Simulation summary

At the WC level, GeZrO<sub>4</sub> (space group #125) (remark: doubtful) shows a hole eff. mass (directional harmonic avg.) of 3.056 m₀.
According to r2SCAN meta-GGA, TiSn<sub>3</sub>S<sub>3</sub>Se<sub>5</sub> (space group #156) has a hole eff. mass (directional harmonic avg.) of 0.908 m₀.
According to DFT-LDA, Sn<sub>3</sub>SSe<sub>5</sub> (space group #156) has a hole eff. mass (directional harmonic avg.) of 0.563 m₀.
At the GGA-PBEsol level, Rb<sub>2</sub>AgSb (space group #63) ((100) biaxial strain, ε = +0.8%) (remark: doubtful) shows a hole eff. mass (directional harmonic avg.) of 2.047 m₀.
At the TPSS level, anti-K2NiF4-type Ca<sub>4</sub>As<sub>2</sub>O ([001] axis strained uniaxially by +1%) shows a hole eff. mass (directional harmonic avg.) of 0.350 m₀.
According to GGA-PBEsol, Al<sub>2</sub>InGaO<sub>6</sub> (space group #146) ([11-20] axis strained uniaxially by +1.6%) (remark: doubtful) has a hole eff. mass (directional harmonic avg.) of 1.666 m₀.
At the PBE+D3(BJ) level, Hf<sub>2</sub>SSe<sub>3</sub> (space group #156) ([11-20] axis strained uniaxially by +2.4%) shows a hole eff. mass (directional harmonic avg.) of 0.253 m₀, a strain energy of 4.721 meV atom⁻¹ and a uniaxial normal stress (compression negative) of 2.681 GPa.
According to r2SCAN meta-GGA, tetragonal BaSrHf2O6 (space group No. 123) (+1% uniaxial deformation along [010]) has a hole eff. mass (directional harmonic avg.) of 1.306 m₀, a strain energy of 1.123 meV atom⁻¹ and a uniaxial normal stress (compression negative) of 2.516 GPa.
According to PW91, Pb<sub>5</sub>CdTe<sub>6</sub> (space group #12) has a hole eff. mass (directional harmonic avg.) of 0.179 m₀.
At the GLLB-SC level, YScGa<sub>4</sub>N<sub>6</sub> (space group #8) ((001) biaxial strain, ε = +1.2%) shows a hole eff. mass (directional harmonic avg.) of 2.048 m₀.
According to GGA-PBE, InGaScAlO<sub>6</sub> (space group #146) ([0001] axis strained uniaxially by +1.5%) (remark: doubtful) has a hole eff. mass (directional harmonic avg.) of 2.143 m₀.
At the GGA-PBEsol level, KPb2O6I (space group Fm-3m) (remark: doubtful) shows a hole eff. mass (directional harmonic avg.) of 2.260 m₀.
According to r2SCAN+D3(BJ), MgSc2GeO6 (space group P21/c) (at 5 GPa) has a hole eff. mass (directional harmonic avg.) of 1.266 m₀.
At the PBEsol+D3(BJ) level, P4S5 (space group P21/m) (remark: doubtful) shows a hole eff. mass (directional harmonic avg.) of 1.958 m₀.
According to SCAN, Pb2ZrTiO6 (space group P4mm) (-1% uniaxial strain along [110]) has a hole eff. mass (directional harmonic avg.) of 0.533 m₀, a strain energy of 0.646 meV atom⁻¹ and a uniaxial normal stress (compression negative) of -1.596 GPa.
According to r2SCAN meta-GGA, CuGaSSe (space group #25) has a hole eff. mass (directional harmonic avg.) of 0.277 m₀.
According to GFN1-xTB (tight binding), WMo<sub>3</sub>S<sub>3</sub>Se<sub>5</sub> (space group #156) ((0001) biaxial strain, ε = -1.2%) (remark: doubtful: it relaxed to a cell whose proportions differ from the given one's by over 8%) has a hole eff. mass (directional harmonic avg.) of 0.901 m₀, a strain energy of 3.084 meV atom⁻¹ and a mean in-plane stress σ<sub>∥</sub> (positive = tensile) of -2.223 GPa.
At the r2SCAN meta-GGA level, ZnPbSeTe (space group #156) shows a hole eff. mass (directional harmonic avg.) of 0.418 m₀.
According to r2SCAN meta-GGA, Sn<sub>2</sub>SiGe<sub>7</sub>C<sub>10</sub> (space group #5) (under +0.75% shear between [100] and [001]) has a hole eff. mass (directional harmonic avg.) of 0.356 m₀.
According to GGA-PBE, ZnAl<sub>2</sub>P<sub>2</sub>I<sub>2</sub> (space group #5) ((001) biaxial strain, ε = -2%) has a hole eff. mass (directional harmonic avg.) of 0.704 m₀, a strain energy of 5.568 meV atom⁻¹ and a mean in-plane stress σ<sub>∥</sub> (positive = tensile) of -1.556 GPa.
According to GGA-PBEsol, MgTiO<sub>3</sub> (space group #140) (remark: doubtful) has a hole eff. mass (directional harmonic avg.) of 0.597 m₀.
At the rSCAN level, Rb<sub>2</sub>ScAgBr<sub>6</sub> (space group #225) shows a hole eff. mass (directional harmonic avg.) of 0.710 m₀.
At the SCAN level, Cd<sub>4</sub>Se<sub>3</sub>Te (space group #8) shows a hole eff. mass (directional harmonic avg.) of 0.208 m₀.
At the GGA-PBE level, ZnWO4 (space group P2/c) (+1% biaxial strain in the (100) plane) (remark: doubtful) shows a hole eff. mass (directional harmonic avg.) of 1.998 m₀.